Crystal & Case & Functional & Remark & Transition level above valence band of monoclinic HfO2 (+2/+1) [eV] & Transition level above valence band of monoclinic HfO2 (+1/-1) [eV] \\
\hline
O vacancy with added N near the interface of monoclinic HfO2(001) on amorphous SiO2 & 0.2 Å from interface 1 in m-HfO$_2$ & r2SCAN & one site in one model; includes a wider rearrangement of the stack; the same calculation in HSE06 missed its lab check & 1.32 & 1.73 \\